First-principles data

We ran DFT (PBEsol) on Co2CuPtPd2Si6 in No. 6 (remark: doubtful: the cells may differ in a second way, such as a distortion that only some of them made, so their differences needn't come from the stated change) and found that its average DOS within approximately ±0.4 eV of the Fermi level is 0.333 states/eV per atom.
When Nb3Ta7 in C2/m (on the lattice of Nb3Mo7) is calculated with r2SCAN meta-GGA, the calculated energy gap is 0.0 eV.